{"formula": "orthorhombic GeN2Zn", "sg": "Pna2_1", "case": "+2% uniaxial strain along [100], other dimensions held", "xc": "DFT (PBEsol)", "total (electronic + ionic) dielectric constant": 11}
{"formula": "BaBiIO2", "sg": "I4mm", "case": "+6.75% shear strain between [100] and [001]", "xc": "DFT (PBEsol)", "total (electronic + ionic) dielectric constant": 22}
{"formula": "Mg2ZrS3O", "sg": "Cm", "xc": "DFT (PBEsol)", "total (electronic + ionic) dielectric constant": 14}
{"formula": "rhombohedral Al4C3", "sg": "R-3m", "case": "+3.6% shear strain between [0001] and [11-20]", "xc": "DFT (r2SCAN)", "total (electronic + ionic) dielectric constant": 16}
{"formula": "K3GeSe3", "sg": "C2/m", "xc": "DFT (r2SCAN)", "total (electronic + ionic) dielectric constant": 8}
{"formula": "F6MgPb", "sg": "Fm-3m", "xc": "DFT (PBEsol)", "total (electronic + ionic) dielectric constant": 6}
{"formula": "O12Pb3Sr4Zr", "sg": "P-1", "xc": "DFT (r2SCAN)", "total (electronic + ionic) dielectric constant": 23}
{"formula": "Bi2O2S", "sg": "Pnnm", "case": "at 12 GPa", "xc": "DFT (PBEsol)", "remark": "doubtful", "total (electronic + ionic) dielectric constant": 58}